DFT results

Within GGA-PBEsol, CaLaIrCo (space group Amm2, no. 38) is found to have a density of 7.805 g/cm³, a mean distance to the nearest neighbour of 2.600 Å, a lattice constant a of 4.214 Å, a lattice constant b of 4.293 Å, a lattice constant c of 10.12 Å and a mean distance from the Co site to its 2 nearest neighbours of 2.308 Å.

LiNCO (space group R3m) was studied in GGA-PBEsol, where its density equals 1.901 g/cm³, its mean distance to the nearest neighbour equals 1.438 Å, its lattice constant a equals 3.223 Å, its lattice constant c equals 14.26 Å and its mean distance from the Li site to its 6 nearest neighbours equals 2.199 Å.

Experimentally, NbB2 (hexagonal, P6/mmm) has a density of 7000 kg/m³, or 7 g/cm³. Within r²SCAN, NbB2 (space group R-3m) is found to have a density of 6.423 g/cm³, a mean distance to the nearest neighbour of 1.962 Å, a lattice constant a of 3.056 Å, a lattice constant c of 21.96 Å and a mean distance from the Nb site to its 10 nearest neighbours of 2.422 Å.

ordered SiS1.5Se0.5 (space group P-1, no. 2) (P-1 order with 50% unlike pairs) was studied in HSE06+D3, where its density equals 2.354 g/cm³, its mean distance to the nearest neighbour equals 2.150 Å, its lattice constant a equals 6.502 Å, its lattice constant b equals 6.540 Å and its lattice constant c equals 7.948 Å.

Within GGA-PBEsol, Li2SrO2 (space group P-3m1, no. 164) is found to have a density of 3.735 g/cm³, a mean distance to the nearest neighbour of 2.037 Å, a lattice constant a of 3.488 Å, a lattice constant c of 5.634 Å and a mean distance from the Li site to its 7 nearest neighbours of 2.196 Å.

Lu2AsSb (space group R-3m) was studied in r²SCAN, where its density equals 8.913 g/cm³, its mean distance to the nearest neighbour equals 2.908 Å, its lattice constant a equals 4.143 Å, its lattice constant c equals 20.55 Å and its mean distance from the Lu site to its 6 nearest neighbours equals 2.944 Å.

ordered HgPbS0.5Se1.5 (space group P3m1, no. 156) was studied in HSE, where its density equals 6.763 g/cm³, its mean distance to the nearest neighbour equals 2.737 Å, its lattice constant a equals 4.391 Å, its lattice constant c equals 15.95 Å and its mean distance from the Hg site to its 4 nearest neighbours equals 2.674 Å.

Within GGA-PBEsol, PbHgSeTe (space group Pmm2, no. 25) is found to have a density of 6.934 g/cm³, a mean distance to the nearest neighbour of 2.787 Å, a lattice constant a of 4.509 Å, a lattice constant b of 4.824 Å, a lattice constant c of 6.765 Å and a mean distance from the Pb site to its 4 nearest neighbours of 3.019 Å.

Within r²SCAN, Ti6NiAl (space group Pm-3) (-0.5% biaxial strain in the (001) plane) is found to have a density of 4.956 g/cm³, a mean distance to the nearest neighbour of 2.505 Å, a shortest distance from Al to its first shell of neighbours of 2.807 Å, a longest distance from Al to its first shell of neighbours of 2.826 Å and a strain normal to the (001) plane of 0.440 %.

Within HSE, Cs2TaOBr5 (space group I4mm, no. 107) is found to have a density of 4.380 g/cm³, a mean distance to the nearest neighbour of 2.682 Å, a lattice constant a of 7.567 Å, a lattice constant c of 11.42 Å and a mean distance from the Br site to its first shell of neighbours of 2.618 Å.

Within GGA-PBEsol, NpPSe (space group P4/nmm, no. 129) is found to have a density of 9.820 g/cm³, a mean distance to the nearest neighbour of 2.776 Å, a lattice constant a of 3.805 Å, a lattice constant c of 8.106 Å and a mean distance from the Np site to its 9 nearest neighbours of 2.855 Å.

ordered Hg0.6Zn0.4Se0.4Te0.6 (space group Imm2, no. 44) was studied in r²SCAN, where its density equals 7.035 g/cm³, its mean distance to the nearest neighbour equals 2.668 Å, its lattice constant a equals 4.379 Å, its lattice constant b equals 4.399 Å, its lattice constant c equals 31.20 Å and its mean distance from the Hg site to its 4 nearest neighbours equals 2.795 Å.